AlNi6Sc12 [Im-3]
functional: DFT (r2SCAN)
net moment: 0.1 μB per atom

CoLa2Si3 [P6/mmm]
functional: DFT (r2SCAN)
net moment: 0.0 μB per atom

Zr7Co3 [P63mc]
functional: DFT (r2SCAN)
net moment: 0.0 μB per atom

CaCuC2O6 [P-1]
functional: DFT (r2SCAN)
net moment: 0.1 μB per atom

NpEu6O12 [R-3]
functional: DFT (r2SCAN)
net moment: 1.9 μB per atom

Cs4MnS4 [P42/nmc]
functional: r2SCAN+rVV10
net moment: 0.3 μB per atom

RhCoYb2O6 [C2/m]
functional: r2SCAN+U
net moment: 0.0 μB per atom

IrZnCa2O6 [C2/m]
functional: DFT (r2SCAN)
net moment: 0.0 μB per atom

LaMnInS3 [Pnma]
functional: DFT (r2SCAN)
net moment: 0.0 μB per atom

NbRhIrZn [F-43m]
functional: DFT (r2SCAN)
net moment: 0.2 μB per atom

SrCoZn [Imma]
functional: DFT (r2SCAN)
net moment: 0.4 μB per atom

Al2Rh4NiMg [P4/mmm]
functional: DFT (r2SCAN)
net moment: 0.3 μB per atom

CdSrNaF6 [P312]
functional: DFT (r2SCAN)
net moment: 0.1 μB per atom

CeAuO [P4/nmm]
functional: DFT (r2SCAN)
net moment: 0.3 μB per atom

Rb2CrBr2Cl2 [Cmce]
functional: r2SCAN+U+rVV10
net moment: 0.6 μB per atom

NbTi3Hf [P-1]
functional: DFT (r2SCAN)
net moment: 0.0 μB per atom

Eu3O4Br [Cmcm]
functional: DFT (r2SCAN)
net moment: 2.2 μB per atom

Np3CdRb2S8 [Cm]
functional: r2SCAN+rVV10
net moment: 0.0 μB per atom

Sn2UTl3Se6 [C2/m]
functional: r2SCAN+rVV10
net moment: 0.0 μB per atom

Co4Fe3 [R-3m]
functional: DFT (r2SCAN)
net moment: 2.3 μB per atom

Pt8Cr [I4/mmm]
functional: DFT (r2SCAN)
net moment: 0.3 μB per atom

Au2PdLa6 [P2_1/c]
functional: DFT (r2SCAN)
net moment: 0.1 μB per atom

CsLaCoCl6 [C2]
functional: r2SCAN+U+rVV10
net moment: 0.3 μB per atom

YbAsS [Pnma]
functional: DFT (r2SCAN)
net moment: 0.0 μB per atom